monoclinic Mg<sub>7</sub>Zn<sub>5</sub> [No. 12]
functional: r²SCAN
G: 24.1 GPa
Young's modulus of elasticity: 62.6 GPa
Poisson ratio (ν): 0.30
density: 3.74 g cm⁻³
inverse volume compressibility: 51.7 GPa
universal anisotropic index: 0.99